Calculated properties

r²SCAN gives rhombohedral LaAlO3 (space group R-3c) a theoretical VBM–CBM gap of 4.6 eV. Experimentally, it has a band gap of 5.6 eV (perovskite). GGA-PBEsol gives GeO6Si2 (space group C2) (ε_biax = +1.5% in the (010) plane, all other strains zero) a theoretical VBM–CBM gap of 4.3 eV. GGA-PBE predicts that ScCuOSe (space group Pmm2) has a theoretical VBM–CBM gap of 0.2 eV. GGA-PBEsol predicts that bismuth ferrite (BiFeO3) (space group R3m) (under an applied pressure of 2.5 GPa) has a theoretical VBM–CBM gap of 0.0 eV.